{"compound": "SrPd2Bi2", "space_group": "P2_1/m", "method": "r2SCAN+rVV10", "mean net atomic charge of Sr from Bader analysis [e]": 1.43, "mean net atomic charge of Pd from Bader analysis [e]": -0.68, "mean net atomic charge of Bi from Bader analysis [e]": -0.04}
{"compound": "CsRbNaAs", "space_group": "P-3m1", "method": "r2SCAN+rVV10", "electron effective mass [mₑ]": 0.18}